* GaAl5 [P-3m1, trigonal], Ga_Al (q = 0) (site 1 of 3), 24-atom cell, Ga-rich: TM (remark: doubtful: it includes the strain energy of another functional's geometry) formation energy 0.03 eV
* HfZrCSb [P63mc], neutral Sb vacancy, 32-atom cell, from the pure elements: GGA-PBEsol formation energy 2.33 eV
* LaY5As6 [C2/m], neutral As interstitial, 36-atom cell, from the pure elements: r²SCAN formation energy 3.17 eV
* Hf3TaNi2 [Fmm2, orthorhombic], Ni_Hf (q = 0) (next to 7 Hf, 4 Ni and 4 Ta), 36-atom cell, from the pure elements: r²SCAN formation energy 0.20 eV
* PtPd14Cu [Amm2], neutral Pt-on-Pd antisite (site 1 of 7), 48-atom cell, from the pure elements: r²SCAN formation energy -0.16 eV
* YNiZnSi2 [I-4m2, tetragonal], Zn_i (q = 0), 25-atom cell, from the pure elements: LDA (remark: doubtful: it includes the strain energy of another functional's geometry) formation energy 2.63 eV
* AuCu5Ga2 [I4/mmm, tetragonal], Ga_Cu (q = 0) (next to 8 Cu and 4 Ga), 32-atom cell, from the pure elements: PET-OMAD-S (machine-learned potential) formation energy -0.02 eV
* ordered Mg0.875Zn0.125 [P-6m2, hexagonal], Zn_Mg (q = 0) (site 1 of 3), 48-atom cell, Zn-rich: LDA (remark: doubtful: it includes the strain energy of another functional's geometry) formation energy 0.35 eV
* O2I [P2_1/c, monoclinic], V_O (q = 0) (site 4 of 4), 24-atom cell, O-rich: LDA (remark: doubtful: it includes the strain energy of another functional's geometry) formation energy 0.66 eV
* WMo2SnS8 [P3m1], neutral S-on-Mo antisite (site 1 of 2), 36-atom cell, from the pure elements: rVV10 formation energy 4.89 eV
* In5AlSb6 [P3m1, trigonal], Li_i (q = 0), 36-atom cell, from the pure elements: N12 (remark: doubtful: it includes the strain energy of another functional's geometry) formation energy -0.07 eV
* Au8Ge [I4/mmm, tetragonal], Ge_Au (q = 0) (next to 10 Au and 2 Ge), 27-atom cell, Ge-rich: LDA (remark: doubtful: it includes the strain energy of another functional's geometry) formation energy 0.27 eV
* LiSr2Fe2N3 [C2/c, monoclinic], V_N (q = 0) (6-fold site), 32-atom cell, from the pure elements: SevenNet-l3i5 (machine-learned potential) formation energy 2.31 eV
* SrGeN2 [I-42d, tetragonal], Ge_Sr (q = 0), 32-atom cell, from the pure elements: GGA-PBEsol formation energy 3.96 eV
* Sr2Pt3PdAl4 [P-4m2], neutral Sr vacancy, 30-atom cell, from the pure elements: r²SCAN formation energy 3.21 eV
* Sc4PtZn2Ga [R-3m, rhombohedral], Zn_Pt (q = 0), 32-atom cell, from the pure elements: HSE (remark: doubtful: it includes the strain energy of another functional's geometry) formation energy 2.11 eV
* Ti5GaSi2 [I4/mcm, tetragonal], Ga_Ti (q = 0) (11-fold site), 32-atom cell, from the pure elements: GGA-PBEsol formation energy 1.10 eV
* Pd3NiS4 [P42/m], neutral Ni vacancy, 32-atom cell, from the pure elements: GGA-PBEsol formation energy 2.32 eV
* Ti2Te [I4/mmm, tetragonal], V_Ti (q = 0), 27-atom cell, Ti-rich: r²SCAN+SOC (remark: doubtful: it includes the strain energy of another functional's geometry) formation energy 0.98 eV
* La3Pt4Ge4 [Immm, orthorhombic], V_Ge (q = 0) (3-fold site), 33-atom cell, from the pure elements: r²SCAN formation energy 2.31 eV
* Ru3PtGa4 [R-3m], neutral Ru vacancy (14-fold site), 32-atom cell, from the pure elements: r²SCAN formation energy 0.72 eV
* PtNi4CuAl6 [P4mm, tetragonal], V_Ni (q = 0) (site 3 of 4), 24-atom cell, from the pure elements: MACE-MPA-0 (machine-learned potential) formation energy 0.90 eV
* SiP [P-3m1], neutral Si interstitial, 36-atom cell, P-rich: HSE06+D3(BJ) (remark: doubtful: it includes the strain energy of another functional's geometry) formation energy 3.25 eV
* YSc4InN6 [Pm, monoclinic], V_N (q = 0) (next to 2 In, 3 Sc and 1 Y), 24-atom cell, from the pure elements: r²SCAN formation energy 2.81 eV